Computed values

Calculations on hexagonal Pt₂Co(101̄0) (P6̄2m, no. 189) (12.6 Å thick film) with HISS yield a net magnetic moment of 1.01 μB per atom. Calculations on orthorhombic RuCo₅Ge₂Si (Amm2, no. 38) with HISS yield a net magnetic moment of 0.95 μB per atom. With DFT-PBEsol, we obtain for monoclinic TiVLiSe₄(010) (Cm, no. 8) (6.9 Å thick film) a net magnetic moment of 0.27 μB per atom. With r2SCAN+SOC, we obtain for orthorhombic NiEr₂BaO₅ (Immm, no. 71) a net magnetic moment of 0.88 μB per atom.